{"compound": "tetragonal MnCuHg2", "space_group": "#123", "method": "MACE-MPA-0 (machine-learned potential)", "energy of formation [eV/atom]": 0.24}
{"compound": "Li5TaO5", "space_group": "C2/m", "system": "+1.6% uniaxial strain along [100]", "method": "PBEsol", "energy relative to the unstrained cell [meV/atom]": 1.057, "uniaxial stress, positive in tension [GPa]": 2.314}
{"compound": "rhombohedral ordered Cd0.4Zn0.6S0.6Se0.4", "space_group": "#160", "method": "Stillinger-Weber (force field)", "volume [Å³/atom]": 22.9}
{"compound": "orthorhombic Al3B5N8", "space_group": "#44", "system": "under 1.5 GPa", "method": "MACE-MPA-0+D3(BJ) (machine-learned potential)", "volume [Å³/atom]": 8.9}